Simulation summary

DFT (r2SCAN) gives chalcopyrite LiInSe2 (I-42d) a min. optical phonon freq. at Γ (imag. as negative) of 65.15 cm⁻¹, a mean electronic dielectric constant ε_∞ of 5.335, a zero-frequency electronic refractive index (directional average) of 2.310 and a birefringence Δn (n_e − n_o) of 0.076. In experiments on LiInSe2 (Pna21), the refractive index is 2.5228 (single crystal, at 500 nm, least principal value, as-grown crystal, n_X). PET-OMAD-S (machine-learned potential) predicts that TiMo₂Si₂C₅ (R3m, No. 160) has a min. optical phonon freq. at Γ (imag. as negative) of 32.45 cm⁻¹. optPBE-vdW gives chalcopyrite ZnSnAs₂ (+0.5% biaxial strain in the (001) plane) a min. optical phonon freq. at Γ (imag. as negative) of 59.08 cm⁻¹. DFT-PBEsol gives BaCu₂TiTe₃Se (P1, No. 1) a min. optical phonon freq. at Γ (imag. as negative) of 19.67 cm⁻¹.